{"formula": "H-covered Si(001)-(2×1) with rebonded SB step edges, apart from the reacting sites", "case": "reaction SiH3Cl(g) → SiH2Cl* + H* (dissociative adsorption) at the two atoms of the upper terrace's last dimer (bare Si and bare Si), 4.73 nm² simulation cell", "xc": "r²SCAN+rVV10", "r(Si-Si), bond formed, in the product geometry [Å]": 2.33, "new H-Si bond length in the product [Å]": 1.50}